According to r²SCAN, InSc5 [Amm2] has a resistivity × MFP, worst axis of 219 ×10⁻¹⁶ Ω m². According to r²SCAN, BiZnPd14 [P4/mmm] has a resistivity × MFP, worst axis of 11.8 ×10⁻¹⁶ Ω m². According to r²SCAN+rVV10, Pa3MgRb3S8 [R-3m] has a resistivity × MFP, worst axis of 634 ×10⁻¹⁶ Ω m² and a transport spin polarization of 100 %. At the r²SCAN level, FeMn [Pmma] shows a resistivity × MFP, worst axis of 36.8 ×10⁻¹⁶ Ω m². According to r²SCAN, Ga6Ni5 [Immm] has a resistivity × MFP, worst axis of 15.5 ×10⁻¹⁶ Ω m². At the r²SCAN level, Zn11CoSc [C2/m] shows a resistivity × MFP, worst axis of 22.8 ×10⁻¹⁶ Ω m². At the r²SCAN level, HfNbC2 [P4/mmm] shows a resistivity × MFP, worst axis of 11.0 ×10⁻¹⁶ Ω m². According to r²SCAN, CuPt5Fe4 [P4/mmm] has a resistivity × MFP, worst axis of 16.0 ×10⁻¹⁶ Ω m² and a transport spin polarization of 42 %. According to r²SCAN, LaCoAsN [P4/nmm] has a resistivity × MFP, worst axis of 32.0 ×10⁻¹⁶ Ω m² and a transport spin polarization of 26 %. At the r²SCAN level, SnAlGa2 [R-3m] shows a resistivity × MFP, worst axis of 9.64 ×10⁻¹⁶ Ω m². According to r²SCAN, Rh9MnTa2 [P4/mmm] has a resistivity × MFP, worst axis of 12.9 ×10⁻¹⁶ Ω m² and a transport spin polarization of -11 %. At the r²SCAN level, Ba2CaPt9 [R-3m] shows a resistivity × MFP, worst axis of 28.8 ×10⁻¹⁶ Ω m².